DFT results

orthorhombic ordered Cd0.2Hg0.2Zn0.6Se (Imm2, No. 44); PBEsol+D3; hole mass (harmonic mean over directions) 0.148 m_e